Simulation summary

When the silicon-vacancy pair ($\mathrm{Si_{As}}$–$\mathrm{Va_{As}}$) in zinc-blende GaAs (q = +2, point group Cs) is calculated with PBEsol at r²SCAN's lattice, the ⟨d(Si–Ga)⟩ (defect Si, 4 neighbors, 64-site cell, 1 k-point) is 2.366 Å.